aluminum (Fm-3m) was studied in HISS, where its calculated band gap equals 0.00 eV. When it is measured, the band gap is 0 eV (a metal, no gap).
Within LDA, Hg5Cu3 (P4/mmm) (remark: doubtful: it relaxed to a cell whose proportions differ from the given one's by over 8%) is found to have an atomic volume of 16.7 Å^3/atom.
yttrium disulfide (C2/m) (on the lattice of LuS2) was studied in r²SCAN, where its Hill shear modulus equals 35.25 GPa, its isotropic Young's modulus in the Voigt–Reuss–Hill (VRH) scheme equals 94.21 GPa, its νH equals 0.337, its longitudinal sound velocity vl (polycrystalline) equals 6.037 km/s and its transverse wave speed cT in a polycrystalline solid equals 2.997 km/s.
Sc2C (P-3m1) (at 16 GPa) was studied in optB88-vdW, where its atomic volume equals 15.3 Å^3/atom.
Sn2CuAs3 (Cc) (+3% shear strain between [100] and [010]) was studied in PBEsol, where its calculated band gap equals 0.00 eV.
HgCdSeTe (Pmm2) (+1% biaxial strain in the (010) plane) was studied in r²SCAN, where its E(ε) − E(0) equals 1.229 meV per atom and its average in-plane normal stress (+ tensile, − compressive) equals 0.667 GPa.
Cu3Au4Co (Pmmm) was studied in PBEsol, where its atomic volume equals 14.1 Å^3/atom.
Within Stillinger-Weber (force field), Zn4HgS3Se2 (I-4m2) is found to have a compression modulus of 73 GPa.
Ge3Si2C (P3m1) (-3% uniaxial strain along [0001]) was studied in GFN1-xTB (tight binding), where its electronic DOS in a window of about ±0.4 eV centered on the Fermi energy equals 0.211 states/eV per atom, its E(ε) − E(0) equals 8.964 meV per atom and its uniaxial stress (+ tensile, − compressive) equals -4.763 GPa.
elpasolite InKCs2F6 (Fm-3m) was studied in HSE06, where its calculated smallest direct gap equals 7.998 eV.
RhSbS (Pmn21) (on the lattice of RhAsS) was studied in HSE06, where its calculated smallest direct gap equals 1.403 eV.
Within LAK, SrAuAs (P-6m2) (+1.6% biaxial strain in the (0001) plane) is found to have a calculated band gap of 0.00 eV.
Within HSE06, Cu2Sr2O5 (Pbam) (-3% uniaxial strain along [001]) (remark: doubtful) is found to have a calculated smallest direct gap of 1.015 eV.
Within HSE03, PbSn4Te5 (C2/m) is found to have a calculated smallest direct gap of 0.306 eV.
Within DSH, GeAt2 (P63mc) is found to have a calculated band gap of 1.93 eV.
Within HSE06+D3(BJ), PbH3BrClF (Pnma) (at 1 GPa) is found to have a calculated smallest direct gap of 4.051 eV and a hole effective mass (harmonic mean over directions) of 2.389 m0.